Computed values

| Compound | Space group | Functional | Inverse range of the screening [Å⁻¹] |
|---|---|---|---|
| gamma-tellurium dioxide | P212121, orthorhombic | a fit to the RPA's screening (on r2SCAN's bands) | 1.29 |
| (NH4)2Se4 | C2, monoclinic | a fit to the RPA's screening (on r2SCAN's bands) | 1.14 |
| CsZnAuS2 | Cmme, orthorhombic | a fit to the RPA's screening (on r2SCAN's bands) | 1.25 |
| NaGeB3 | Pm, monoclinic | a fit to the RPA's screening (on r2SCAN's bands) | 1.28 |